Calculated properties

NaMgPS$_{4}$ in I$\bar{4}$ by HSEsol, of the electrons alone, at long wavelengths → birefringence 0.022, refractive index 1.870
orthorhombic perovskite GdGaO$_{3}$ by HSE06, on the structure from r2SCAN, of the electrons alone, at long wavelengths → birefringence 0.027, refractive index 2.043
Ba$_{3}$Hf$_{2}$O$_{7}$ in I4/mmm by r2SCANh, of the electrons alone, at long wavelengths → birefringence 0.011, refractive index 1.999
Ba$_{4}$Nb$_{2}$O$_{9}$ in P6$_{3}$/m by HSE06, of the electrons alone, at long wavelengths → birefringence 0.114, refractive index 1.886
Nd3FeO6 in Cmc21 by HSE06, on the structure from r2SCAN, of the electrons alone, at long wavelengths → birefringence 0.040, refractive index 2.006
Zn$_{2}$InSbO$_{6}$ in R3 by r2SCAN, of the electrons alone, at long wavelengths → birefringence 0.035, refractive index 2.073
stillwellite-type LaSiBO$_{5}$ in P3$_{1}$ by r2SCANh, of the electrons alone, at long wavelengths → birefringence 0.015, refractive index 1.779
beta-Li$_{3}$PO$_{4}$ in Pmn2$_{1}$ by r2SCAN, of the electrons alone, at long wavelengths → birefringence 0.013, refractive index 1.562; vs experimental value: refractive index 1.567 (lithiophosphate, at 589 nm, greatest principal value)
Gd$_{3}$Ga$_{5}$O$_{12}$ garnet by HSE06, on the structure from r2SCAN, of the electrons alone, at long wavelengths → birefringence 0.000, refractive index 1.935; vs experimental value: refractive index 1.975 (garnet, at 589 nm)
monoclinic FePO$_{4}$ in P2$_{1}$/c by HSE06, on the structure from r2SCAN+U, of the electrons alone, at long wavelengths → birefringence 0.034, refractive index 1.754; vs experimental value: FePO4 (phase not stated): refractive index 1.75 (at 589 nm, middle principal value)
Rb$_{2}$BaO$_{2}$ in P2$_{1}$/c by PBE0, of the electrons alone, at long wavelengths → birefringence 0.037, refractive index 1.733
GdAlO$_{3}$ perovskite by HSE06, on the structure from r2SCAN, of the electrons alone, at long wavelengths → birefringence 0.028, refractive index 1.981
V$_{4}$O$_{7}$ in P$\bar{1}$ by PBEsol+U, of the electrons alone, at long wavelengths → birefringence 0.833, refractive index 3.513
Li$_{2}$ZnNb$_{4}$O$_{12}$ in P1 by r2SCAN, of the electrons alone, at long wavelengths → birefringence 0.060, refractive index 2.247
CsCl-type SrO by PBE0, of the electrons alone, at long wavelengths → birefringence 0.000, refractive index 1.970; vs experimental value: SrO (rock-salt, Fm-3m): refractive index 1.87 (at 589 nm)
Zr$_{2}$SnO$_{6}$ in P$\bar{3}$1m by B3LYP, of the electrons alone, at long wavelengths → birefringence 0.178, refractive index 2.096
Tm$_{2}$Te$_{4}$O$_{11}$ in C2/c by r2SCANh, of the electrons alone, at long wavelengths → birefringence 0.272, refractive index 2.059
double perovskite Sr$_{2}$AlTaO$_{6}$ by r2SCAN0, of the electrons alone, at long wavelengths → birefringence 0.000, refractive index 1.921
Sr$_{2}$SiS$_{4}$ in P2$_{1}$/m by r2SCANh, of the electrons alone, at long wavelengths → birefringence 0.010, refractive index 2.059
CuMnO$_{2}$ in C2/m by HSE06, on the structure from r2SCAN, of the electrons alone, at long wavelengths → birefringence 0.488, refractive index 2.405
kesterite Ag2ZnGeS4 by r2SCAN, of the electrons alone, at long wavelengths → birefringence 0.055, refractive index 2.546
stannite-type CuZn$_{2}$GaS$_{4}$ by HSE06, of the electrons alone, at long wavelengths → birefringence 0.013, refractive index 2.373
Sr$_{2}$HfO$_{4}$ in P4$_{2}$/ncm by PBE0, of the electrons alone, at long wavelengths → birefringence 0.004, refractive index 1.888
BaTe3 in P-421m by r2SCANh, of the electrons alone, at long wavelengths → birefringence 0.072, refractive index 3.040